Calculated properties

amorphous InGaZnO4 of low density (5.53 g/cm³), O atom (neighbours Ga at 1.89 Å (which has 4 O), Zn at 1.89 Å (3 O), Zn at 2.08 Å (4 O), In at 2.28 Å (5 O); 2.64 Å from the defect) at an O vacancy holding one H (charge +1; as H on metal; the missing O was bonded to 2 In and 1 Zn; nearest metals In at 2.1 Å, In at 2.1 Å, Zn at 2.7 Å, Zn at 3.6 Å and Zn at 3.6 Å); r²SCAN (remark: not checked against measurements; a learned potential made the glass; without the cell's charged background, about 0.2 eV higher per unit of positive charge; with the core hole its sign may differ); initial-state O 1s binding energy relative to the average for oxygen in the defect-free film: 0.72 eV; ΔE_B(O 1s, initial state) with respect to the same site in the defect-free cell: 0.64 eV
the aqueous cleavage of the Si-N bond of Si(NH2)F2-NHSiH3 (a cluster model of silicon nitride) by HF, 3 further explicit waters, etchant at 1 mol/L, associative path; r2SCAN-D4/SMD//B3LYP-D4 (remark: this method missed its lab check); complexation free energy at 25 °C (reactant complex minus separated reactants): 17.8 kJ/mol; Gibbs energy change at 25 °C on going from the separated reactants to transition state 1 (Si-F formation accompanied by 4 H transfers): 31.0 kJ/mol; ΔG(INT1, adduct) at 25 °C relative to separated reactants: -48.7 kJ/mol; relative free energy of TS2 at 25 °C (Si-O bond formation, separated reactants taken as zero): -20.4 kJ/mol; ΔG(IM2) relative to isolated reactants (adduct, T = 25 °C): -35.5 kJ/mol; G_rel of the 3rd TS (3 H transfers, T = 25 °C, separated reactants as reference): -31.9 kJ/mol